Calculated properties

Crystal	Symmetry	Functional	Result	experiment
B2Co	Fm-3m	GGA-PBE	volumetric mass density 5.34 g/cc; formation energy with respect to competing phases 634 meV/atom; atomisation energy per atom 5.47 eV atom⁻¹; density of states at the Fermi energy 0.56 per eV per atom	-
Lu12Ni2Tl3	I4/mmm	r²SCAN	volumetric mass density 10.90 g/cc; formation energy with respect to competing phases 13 meV/atom; atomisation energy per atom 4.25 eV atom⁻¹; density of states at the Fermi energy 0.66 per eV per atom	-
orthorhombic LiMnO2	-	r²SCAN	volumetric mass density 4.27 g/cc; formation energy with respect to competing phases -28 meV/atom; atomisation energy per atom 4.82 eV atom⁻¹	density = 4.2 g/cm³ (orthorhombic)
AlCu2Li2Sc	P4mm	GGA-PBE	volumetric mass density 3.77 g/cc; formation energy with respect to competing phases 60 meV/atom; atomisation energy per atom 3.19 eV atom⁻¹; density of states at the Fermi energy 0.40 per eV per atom	-